Crystal  System  Method  Remark  Result
F⁻ attack on a SiH2(GeH3)-GeH3 cluster representing SiGe with Si–Ge bond rupture in aqueous medium  1 M etchant, no further explicit water, associative path  PBE0-D3(BJ)/SMD//B3LYP-D4  this method missed its lab check; no saddle was found, so a constrained structure stands in for it; with so few waters the separated reactants lie too high, so the etchant seems too reactive  Gibbs energy of the first transition state relative to the separated reactants (Si-F forms, 25 °C) 23.9 kJ/mol; Gibbs energy of the second transition state relative to the separated reactants (Si-Ge breaks, 25 °C) 3.9 kJ/mol
acid hydrolysis of the Si-O bond in the Si(OH)3-OSi(CH3)3 cluster model of a silylated oxide or low-k film by H3O⁺ in aqueous solution  3 extra explicit H2O, [etchant] = 1 M, associative pathway  r²SCAN-D4/SMD//B3LYP-D4  this method missed its lab check; in ωB97M-V/SMD it lies below a neighboring minimum, so is no barrier from that side; probably too high, as the hydronium must stay beside the bond  Gibbs energy of the first transition state relative to the separated reactants (Si-O forms and 2 H transfers, 25 °C) 77.0 kJ/mol
the aqueous cleavage of the Ge-H bond of GeH(SiH3)2-H (a cluster model of SiGe) by OH⁻ with N(CH3)4⁺  3 further explicit waters, etchant at 1 mol/L, its parts already together, direct path with no adduct  LC-ωPBE-D3(BJ)/SMD//B3LYP-D4  this method missed its lab check; no saddle was found, so a constrained structure stands in for it  Gibbs energy of the first transition state relative to the separated reactants (Ge-O forms and Ge-H breaks, 25 °C) 130.9 kJ/mol
hydrolytic cleavage of the B–N bond of the BN cluster B(NH2)(OH)-NHB(NH2)2 in aqueous solution, aided by H3PO4  3 extra explicit H2O, [etchant] = 1 M, associative pathway  LC-ωPBE-D3(BJ)/SMD//B3LYP-D4  this method missed its lab check; no saddle was found, so a constrained structure stands in for it  Gibbs energy of the first transition state relative to the separated reactants (B-O forms, 25 °C) 30.5 kJ/mol
HF2⁻-induced splitting of the Ge–N bond in the oxidized germanium nitride surface model GeF3-NH2 under aqueous conditions  3 extra explicit H2O, [etchant] = 1 M, associative pathway  r²SCAN-D4/SMD//B3LYP-D4  this method missed its lab check; no saddle was found, so a constrained structure stands in for it  Gibbs energy of the first transition state relative to the separated reactants (Ge-O forms, 25 °C) 26.2 kJ/mol
aqueous Si-F bond hydrolysis in the halogen-etched Si model cluster Si(SiH3)3-F  associative reaction in pure water with 4 more waters included explicitly  ωB97M-V/SMD//B3LYP-D4  this method missed its lab check; no saddle was found, so a constrained structure stands in for it  Gibbs energy of the first transition state relative to the separated reactants (Si-O forms, 25 °C) 35.5 kJ/mol
the aqueous cleavage of the Si-Si bond of SiH(SiH3)F-SiH3 (a cluster model of silicon) by acid hydrolysis with H3O⁺  3 further explicit waters, etchant at 1 mol/L, associative path  ωB97M-V/C-PCM//B3LYP-D4  this method missed its lab check; no saddle was found, so a constrained structure stands in for it; probably too high, as the hydronium must stay beside the bond  Gibbs energy of the first transition state relative to the separated reactants (Si-O forms, 25 °C) 87.8 kJ/mol
the aqueous oxidation of the Si-H bond of Si(SiH3)3-H (a cluster model of silicon) by HO2⁻  no further explicit waters, etchant at 1 mol/L, multistep oxidation  r²SCAN-D4/SMD//B3LYP-D4  this method missed its lab check; no saddle was found, so a constrained structure stands in for it; in ωB97M-V/SMD it lies below a neighboring minimum, so is no barrier from that side; with so few waters the separated reactants lie too high, so the etchant seems too reactive  Gibbs energy of the first transition state relative to the separated reactants (Si-O forms, 25 °C) 17.9 kJ/mol
H3PO4 attack on a SiF3-OSi(OH)3 cluster representing SiO2 with Si–O bond rupture in aqueous medium  etchant 1 mol dm⁻³, 1 additional explicit solvent water, associative mechanism  PBE0-D3(BJ)/SMD//B3LYP-D4  this method missed its lab check; no saddle was found, so a constrained structure stands in for it  Gibbs energy of the first transition state relative to the separated reactants (Si-O forms, 25 °C) 14.1 kJ/mol
silicon nitride wet-etch step in which H2O cleaves the Si-N bond of the model cluster SiF3-N(SiH3)2 in aqueous solution  A-type (associative) path, +1 explicit H2O, neat water  LC-ωPBE-D3(BJ)/SMD//B3LYP-D4  this method missed its lab check; the vibrations don't confirm a saddle  Gibbs energy of the first transition state relative to the separated reactants (Si-O forms, 25 °C) 30.5 kJ/mol
aqueous Ge–Ge hydrolysis of the germanium model cluster Ge(GeH3)(OH)2–GeH3  associative reaction in pure water with 4 more waters included explicitly  PBE0-D3(BJ)/SMD//B3LYP-D4  this method missed its lab check; in ωB97M-V/SMD it lies below a neighboring minimum, so is no barrier from that side  Gibbs energy of the first transition state relative to the separated reactants (Ge-O forms and 2 H transfers, 25 °C) 84.5 kJ/mol; Gibbs energy of the second transition state relative to the separated reactants (Ge-Ge breaks, 25 °C) 125.8 kJ/mol; Gibbs energy of the third transition state relative to the separated reactants (H transfer, 25 °C) 124.1 kJ/mol